Compound & Symmetry & System & Method & Remark & Result \\
\hline
Hg$_{3}$CdS$_{3}$Se & #38 & - & Stillinger-Weber (force field) & - & V/N 26 Å^3/atom \\
BiSbSe$_{3}$ & - & atomically thin sheet & DFT (PBEsol) & - & average electron effective mass 0.11 m0 \\
GaIn$_{3}$S$_{6}$ & #146 & (0001)-plane biaxial strain: -1.5% & DFT (PBEsol) & - & average electron effective mass 0.08 m0 \\
Au$_{3}$Rb$_{3}$Sb$_{2}$ & #166 & under uniaxial strain of -0.75% in the [0001] direction & PBEsol+D3(BJ) & - & average electron effective mass 0.15 m0 \\
GaAl$_{5}$N$_{6}$ & #157 & - & DFT (r2SCAN) & - & average electron effective mass 0.30 m0 \\
AlBAsSb & R3m & +0.75% biaxial strain in the (0001) plane & DFT (r2SCAN) & - & cell parameter a 3.899 Å; cell length c 19.60 Å; ρ 4.525 g/cm3; average nearest-neighbor distance ⟨d$_{NN}$⟩ 2.335 Å; minimum first-shell coordination distance d$_{min}$ of B 2.277 Å; longest B bond length in the first coordination shell 2.335 Å \\
Li$_{2}$NaF$_{3}$ & #71 & - & PBE+D3(BJ) & - & average electron effective mass 0.72 m0 \\
In$_{2}$Sc$_{2}$YN$_{5}$ & #2 & - & PBE0+D3(BJ)-ATM & doubtful: it includes the strain energy of another functional's geometry & energy relative to the ordered C2/m structure 9.895 meV per atom \\
high quartz (silica) & - & [0001], [11-20] shear strain component = +1.2% & Tersoff (force field) & - & strain energy E$_{s}$ -0.195 meV per atom; shear component of the stress tensor -0.251 GPa \\
Mo3ReS8 & Pmm2 & -1.5% uniaxial strain along [100] & PBE+D3(BJ) & - & longest Mo bond length in the first coordination shell 2.445 Å; average strain perpendicular to the loading direction 0.337 % \\
YPtBi & F-43m & +1% uniaxial strain along [111] & DFT (PBE) & - & V/N 26 Å^3/atom \\
SnPbTe$_{2}$ & #25 & - & DFT (PBE) & - & V/N 34 Å^3/atom \\